Simulation summary

Task: estimate the DFT (PBEsol) result for Al$_4$CdSb$_4$Se (Cm).
Answer: volume 29 Å³/atom

Task: estimate the rVV10 result for BiGeTe$_3$ (P$\bar{3}$1m).
Answer: volume 35 Å³/atom

Q: What does DFT (PBEsol) give for SiSn$_3$Sr$_4$ (Pmm2)?
A: The volume is 32 Å³/atom.

Task: estimate the SevenNet-l3i5 (machine-learned potential) result for Hf$_5$Sb$_2$Sn (I4/mcm).
Answer: volume 22 Å³/atom

Q: What does DFT (PBEsol) give for C$_2$Hf$_3$N$_2$Zr (C2/m)?
A: The volume is 12 Å³/atom.

Q: What does DFT (PBEsol) give for HfNiSc (Pnma)?
A: The volume is 18 Å³/atom.

Task: estimate the Stillinger-Weber (force field) result for Cd$_2$SeTe$_2$Zn (Cmc2$_1$).
Answer: volume 30 Å³/atom

Task: estimate the r2SCAN meta-GGA result for Cd$_3$S$_3$TeZn (P3m1).
Answer: volume 26 Å³/atom

Task: estimate the r2SCAN meta-GGA result for BaIrOS (P2$_1$/m).
Answer: volume 21 Å³/atom

Q: What does r2SCAN meta-GGA give for C$_6$Hf$_4$NbW$_3$ (P1)?
A: The volume is 13 Å³/atom.

Task: estimate the PET-OMAD-S (machine-learned potential) result for AlN$_2$RuTi$_4$ (P$\bar{6}$m2).
Answer: volume 12 Å³/atom

Q: What does DFT (PBEsol) give for Sn2GeSi3N8 (Cc)?
A: The volume is 13 Å³/atom.